DFT results

formula	space group	theory	volume [Å³ per atom]
indium mononitride	P6₃mc	r²SCAN	15.6
YSbTe₄	P4/nmm	optB86b-vdW	29.7